With LAK with a full core hole on r2SCAN geometries, we obtain for an O atom (neighbours Ga at 1.88 Å (which has 3 O), In at 2.05 Å (5 O), In at 2.18 Å (6 O); 2.96 Å from the defect) at an O vacancy (charge 0; the missing O was bonded to 1 In, 1 Ga and 1 Zn; nearest metals Ga at 1.4 Å, Zn at 1.6 Å, In at 2.1 Å, Zn at 3.3 Å and Zn at 3.4 Å) in amorphous multicomponent oxide with In, Ga and Zn cations in a mole ratio of 5:1:3 (remark: such values missed their lab check; a learned potential made the glass) a shift in the O K-edge absorption threshold with respect to the same atom without the defect of -0.48 eV and an E$_{centroid}$(with defect) − E$_{centroid}$(without defect) for the same atom's O K-edge absorption of 0.10 eV. Calculations on an O atom (of a hydroxyl; neighbours Zn at 2.02 Å (which has 4 O), In at 2.15 Å (6 O), In at 2.26 Å (6 O); H at 1.003 Å; 1.0 Å from the defect) at interstitial H (charge +1; as a hydroxyl; nearest metals Zn at 2.2 Å, Zn at 2.5 Å, In at 2.6 Å, In at 2.6 Å and In at 2.8 Å) in amorphous InZnO_x (In/Zn = 1/2) with r2SCAN with half a core hole (remark: such values missed their lab check; a learned potential made the glass) yield a shift in the O K-edge absorption threshold with respect to the same atom without the defect of 2.17 eV and an E$_{centroid}$(with defect) − E$_{centroid}$(without defect) for the same atom's O K-edge absorption of 1.45 eV. With r2SCAN with half a core hole, we obtain for a hydroxyl's O at interstitial H (charge +1) in glassy InGaZnO$_{4}$ (remark: such values missed their lab check; a learned potential made the glass; some sites aren't minima in HSE06; some sites include a lasting rearrangement of the glass) a maximum signed shift among 66 sites of the O K-edge NEXAFS onset from that of the same atom in the defect-free cell of 2.96 eV, an O K-edge NEXAFS onset shift scatter (1σ, N = 66 sites) of 0.39 eV, a per-atom defect-induced shift of the O K-edge onset, averaged over the 4 O sites coordinated by 2 In of 1.67 eV and a mean change in the oxygen K-edge X-ray absorption onset energy of the same atom on introducing the defect (7 sites coordinated to 2 In and 1 Ga) of 2.11 eV.